Calculated properties

SrCaNi8Sn4 in I422; GGA-PBEsol; density of states within about 0.4 eV of the Fermi level: 0.715 states/eV per atom